DFT results

| formula | symmetry | system | functional | calculated band gap [eV] |
|---|---|---|---|---|
| Sn2SeTe | R-3m, #166 | (11-20) surface, 4.3 Å film | PBEsol | 1.0 |